Calculated properties

Formula & Space group & Functional & Result \\
\hline
Cr$_{3}$Ge$_{2}$Te$_{4}$ & Cm & DFT (r2SCAN) & average volume per atom 26.4 Å3/atom \\
HgYbCl$_{2}$ & P-3m1 & HSEsol & calculated minimum direct band gap 2.70 eV; crystal density 5.55 g/cc; energy above the convex hull of competing phases 116 meV per atom \\
Mg$_{4}$Si$_{2}$O$_{8}$NH$_{3}$ & Cm & r²SCAN+rVV10 & calculated VBM–CBM gap 4.32 eV \\
AuCu$_{2}$Pd$_{6}$ & P4$_{2}$/mnm & PBEsol+DMFT at 600 K with a fixed double counting & DMFT magnetic-ion character of the band-edge states (lesser of the two edge values, 0 if there is no gap or a broad band defines it) 0.00 % \\